crystal  space group  system  functional  result
AgVTe4  C2/m  -  r2SCAN+rVV10  volume 28 Å³ per atom
La4CuO7  C2/m  -  HSE06  theoretical E_g (direct) 3.35 eV
Sr2CaBr6  P42/mnm  -  r2SCAN+rVV10  magnitude of the Ca quadrupole coupling constant 0.564 MHz; Ca NQR frequency ν_NQR (highest line) 0.118 MHz
Sc4GaSbN  Cmcm  -  r²SCAN  Sc 3d electron count per atom (filled states) 1.8; centre of gravity of the occupied Sc 3d states with respect to the Fermi energy -2.49 eV; Ga 4s electron count per atom (filled states) 1.3; centre of gravity of the occupied Ga 4s states with respect to the Fermi energy -6.45 eV; Ga 4p electron count per atom (filled states) 2.8; centre of gravity of the occupied Ga 4p states with respect to the Fermi energy -1.68 eV
Ba2AlSb2  Ibam  -  r2SCAN+rVV10  (ρλ)_max (worst transport axis) 39.4 ×10⁻¹⁶ Ω m²
Sr2Pt3In4  P-62m  -  r²SCAN  theoretical band gap 0.0 eV
YCoSn2  Immm  119Sn Mössbauer spectrum  r²SCAN  site-averaged isomer shift δ_IS (CaSnO3 or SnO2 reference) 1.86 mm/s
ZnGe2F6  C2/c  -  r2SCAN+rVV10  Zn 3d electron count per atom (filled states) 10; occupied Zn 3d band centre relative to the VBM -4.57 eV; Ge 4s electron count per atom (filled states) 1.7; occupied Ge 4s band centre relative to the VBM -3.69 eV; Ge 4p electron count per atom (filled states) 1.0; occupied Ge 4p band centre relative to the VBM -2.94 eV
YScPd2Al4  Amm2  -  r²SCAN  Y 4d projected DOS at the Fermi level (states/eV per Y atom) 0.72; Sc 3d projected DOS at the Fermi level (states/eV per Sc atom) 0.90; Pd 4d projected DOS at the Fermi level (states/eV per Pd atom) 0.12; Al 3p projected DOS at the Fermi level (states/eV per Al atom) 0.31
Rb3AcPu2Te6  C2/m  -  r2SCAN+rVV10  hole effective density of states (Nv) at room temperature 7.5e+18 per cm³; splitting between the top valence band and the next same-spin band 0.26 eV; ΔE to VB top of opposite spin 0.75 eV
NiRuP4  P2/m  -  r²SCAN  interband ε_2 at 0.5 eV 9.3; interband ε_2 at 0.75 eV 10; interband ε_2 at 1 eV 13; interband ε_2 at 1.25 eV 14; interband ε_2 at 1.5 eV 13; interband ε_2 at 2 eV 14
Ag2Mo2O7  P-1  -  r²SCAN  stiffness coefficient c11 157 GPa; stiffness coefficient c12 55.3 GPa; stiffness coefficient c13 68.9 GPa; stiffness coefficient c22 57.3 GPa; stiffness coefficient c23 49.0 GPa; stiffness coefficient c33 101 GPa
Ti2Nb2VB6  Cmmm  -  r²SCAN  ε′(633 nm) 2.4; ε″(633 nm) 19
SnSb2O6  P-31m  -  r²SCAN  formation energy relative to the convex hull 161 meV atom⁻¹; cohesive energy 4.28 eV per atom; density 5.91 g/cm3; heat of formation with spin-orbit effects included -1.448 eV per atom
LiAgSe  Pmn21  -  r2SCAN shifted to the HSE06 gap  index of refraction along a at a wavelength of 589 nm 2.64; refractive index along the b axis at 589 nm 2.72; n (E ∥ c, λ = 589 nm) 2.52
K2PoCl8  C2/m  -  r2SCAN+rVV10  formation energy relative to the convex hull 52 meV atom⁻¹; cohesive energy 2.65 eV per atom; density 2.62 g/cm3; heat of formation with spin-orbit effects included -1.252 eV per atom
Sc5Ir6In  Immm  -  r²SCAN  In 5p electron count per atom (filled states) 2.4; centre of gravity of the occupied In 5p states with respect to the Fermi energy -4.13 eV
CrMnFeSi  F-43m  -  r²SCAN  Si 3p electron count per atom (filled states) 3.0; centre of gravity of the occupied Si 3p states with respect to the Fermi energy -4.78 eV
Tl2OsCl2F4  C2/m  -  r²SCAN  m_e*[001] 14 m_0; electron effective mass along b 47 m_0
Ba5Pd2Au  I4/mcm  -  r²SCAN  interband ε_2 at 0.5 eV 65; interband ε_2 at 0.75 eV 37; interband ε_2 at 1 eV 28; interband ε_2 at 1.25 eV 20; interband ε_2 at 1.5 eV 16; interband ε_2 at 2 eV 11
TlScS2  P63/mmc  -  r2SCAN+SOC  spin splitting of the valence band 0.00 meV; α (VB spin splitting) 0.00 eV Å; spin-orbit-induced spin splitting in the conduction band 0.00 meV; k-linear conduction-band spin-splitting coefficient 0.00 eV Å
Nb6RuAu  Pm-3  -  r²SCAN  volume 17 Å³ per atom
Mg2Ag3  I4/mmm  -  r²SCAN  Ag 4d electron count per atom (filled states) 9.9; centre of gravity of the occupied Ag 4d states with respect to the Fermi energy -5.21 eV
SbAsSe3  Pnma  -  r2SCAN+rVV10  Sb 5s electron count per atom (filled states) 1.9; occupied Sb 5s band centre relative to the VBM -8.56 eV; Sb 5p electron count per atom (filled states) 2.5; As 4s electron count per atom (filled states) 1.9; occupied As 4s band centre relative to the VBM -10.12 eV; As 4p electron count per atom (filled states) 2.7